Simulation summary

Within r2SCAN, RhAg2Au8 (C2/m) is found to have a density of states at the Fermi level of 0.34 per eV per atom.
Zn3GaAlSe6 (R3) was studied in r2SCAN + SOC, where its VB spin splitting equals 16 meV, its linear-in-k valence-band spin-splitting parameter equals 0.28 eV Å and its conduction-band spin splitting equals 0.00 meV.
Within r2SCAN, LiCuZrSe3 (P21/m) is found to have a Cu 3d PDOS per atom integrated over occupied states of 9.7, a VBM-referenced center of mass of the occupied Cu 3d partial DOS of -2.59 eV, a Zr 4d PDOS per atom integrated over occupied states of 2.7, a Se 4p PDOS per atom integrated over occupied states of 4.7 and a VBM-referenced center of mass of the occupied Se 4p partial DOS of -3.16 eV.
Within r2SCAN+rVV10 shifted to the HSE06 gap, CsPuCl6 (C2/m) is found to have a computed offset of the absorption onset above the band gap of 0.24 eV, a direct-transition absorption onset at α = 10 × 10⁴ cm⁻¹ of 2.91 eV, a direct-transition absorption coefficient α(589 nm) of 0.00 per μm and an ideal solar cell efficiency for a 0.5 μm thick absorber with direct absorption only of 13.0 %.